{"compound": "intermediate (INT) along the aqueous-phase pathway for Ge–Sn bond breaking by F⁻ in the GeH2(OH)-SnH3 cluster model of GeSn", "system": "3 further explicit waters, etchant at 1 mol/L, direct path with no adduct; at this point: with the bond broken and a new group on the center", "method": "B3LYP-D4/C-PCM", "Ge–Sn distance to the leaving group [Å]": 4.411, "angle between the newly formed bond and the leaving-group bond [degrees]": 124}